DFT results

| Compound | Symmetry | Method | Volume [Å³ per atom] |
|---|---|---|---|
| hexagonal La$_{2}$CuSiSe | P6$_{3}$/mmc | r²SCAN | 24 |